First-principles data

crystal & system & theory & remark & result \\
\hline
OH-terminated amorphous SiO$_2$ (4.1 OH nm⁻²) & N atom (in a molecule with no bond to the surface; bonded to N and C; accepting an H bond from O) of intact adsorbed benzotriazole, adsorption density 0.69 nm⁻² & r²SCAN ΔSCF on r²SCAN+rVV10 geometries & its lab check passed, but had no case like this; one small patch, and a learned potential made the glass; the surface is metastable, as it has a lower form & N 1s XPS peak position on a binding-energy scale zeroed at the adsorbate-free surface's vacuum level and calibrated with one measured line 405.48 eV \\
clean Ru(0001) & N atom (in C8H20N2Si; bonded to H, C and Si) of reacted SiH2(NHtBu)2 (split into C8H21N2Si (on Ru) and H (on Ru)), adsorption density 0.63 nm⁻² & r²SCAN ΔSCF on r²SCAN+rVV10 geometries & its lab check passed, but had no case like this; other products may be lower & Fermi-referenced N 1s XPS binding energy calibrated to a single measured peak 397.85 eV \\
bare Mo(110) & N atom (bonded to 2 C, and to Mo of the surface) of intact adsorbed 1,2,4-triazole, coverage 0.89 per nm² & PBEsol ΔSCF on r²SCAN+rVV10 geometries & its lab check passed, but had no case like this & Fermi-referenced N 1s XPS binding energy calibrated to a single measured peak 398.35 eV \\
NH$_2$/NH-terminated β-Si$_3$N$_4$(0001) with 6.0 NH$_2$ nm⁻² and 6.0 NH nm⁻² & N atom (in C6H19HfN4; bonded to 2 C and Hf; one of 2 alike) of the adsorbed product of the step N-Hf(NEtMe)3* + N2H4 → N-Hf(NEtMe)2(NHNH2)* + HNEtMe (earlier: Hf(NEtMe)4 binds at N-H and loses NEtMe as HNEtMe), adsorption density 0.67 nm⁻² & PBEsol ΔSCF on r²SCAN+rVV10 geometries & its lab check passed, but had no case like this; the product may have lower forms & N 1s XPS peak position on a binding-energy scale zeroed at the adsorbate-free surface's vacuum level and calibrated with one measured line 401.43 eV; ΔE$_B$(N 1s) relative to the substrate line 0.88 eV \\
hydroxylated monoclinic HfO2(-111), with 2.3 terminal OH and 2.3 bridging OH per nm² & N atom (in C6H18N3Zr; bonded to 2 C and Zr) of the adsorbed product of the step O-H* + Zr(NMe2)4 → O-Zr(NMe2)3* + HNMe2, coverage 0.76 per nm² & HSE06 ΔSCF on r²SCAN+rVV10 geometries & its lab check passed, but had no case like this; the product may have lower forms & N 1s XPS peak position on a binding-energy scale zeroed at the adsorbate-free surface's vacuum level and calibrated with one measured line 402.75 eV \\
TiN(111) slab capped by a complete O plane in place of the next N plane, with one O–H bond per three capping O atoms & N atom (in C7H18NSi, which has no bond to the surface; bonded to H, 2 C and Si; donating an H bond to O) of reacted trimethyl(pyrrolidino)silane (turned into C7H18NSi (with H from the slab, with no bond to the surface)), adsorption density 1.08 nm⁻² & RPBE ΔSCF on r²SCAN+rVV10 geometries & its lab check passed, but had no case like this; an idealized termination; other products may be lower; the hole is probably overscreened in this small cell; a charge-transfer final state, so the main line may lie higher & Fermi-referenced N 1s XPS binding energy calibrated to a single measured peak 401.74 eV; ΔE$_B$(N 1s) relative to the substrate line 4.52 eV \\
pristine AlN(10$\bar{1}$0) & N atom (in C2H6N; bonded to 2 C, and to Al of the surface) of the adsorbed product of the step SiMe3(NMe2) → SiMe3* + NMe2*, adsorption density 1.08 nm⁻² & PBEsol ΔSCF on r²SCAN+rVV10 geometries & its lab check passed, but had no case like this; the product may have lower forms & N 1s XPS peak position on a binding-energy scale zeroed at the adsorbate-free surface's vacuum level and calibrated with one measured line 402.37 eV; ΔE$_B$(N 1s) relative to the substrate line 1.02 eV \\
OH-terminated amorphous Al$_2$O$_3$ (7.2 OH nm⁻²) & N atom (in C12H31N4W; bonded to H, 2 C and W; donating an H bond to O) of reacted W(NtBu)2(NMe2)2 (turned into C12H31N4W (with H from the slab, on O)), adsorption density 0.45 nm⁻² & r²SCAN ΔSCF on r²SCAN+rVV10 geometries & its lab check passed, but had no case like this; one small patch, and a learned potential made the glass; the surface is metastable, as it has a lower form; other products may be lower & N 1s XPS peak position on a binding-energy scale zeroed at the adsorbate-free surface's vacuum level and calibrated with one measured line 405.16 eV \\
bare Si(100), with buckled dimers (p(2×2)) & N atom (in C4H13N2Si; bonded to 2 C and Si, and to Si of the surface) of reacted SiH(NMe2)3 (split into C4H13N2Si (on Si) and C2H6N (on Si)), coverage 0.85 per nm² & PBEsol ΔSCF on r²SCAN+rVV10 geometries & its lab check passed, but had no case like this; other products may be lower & N 1s XPS peak position on a binding-energy scale zeroed at the adsorbate-free surface's vacuum level and calibrated with one measured line 405.23 eV \\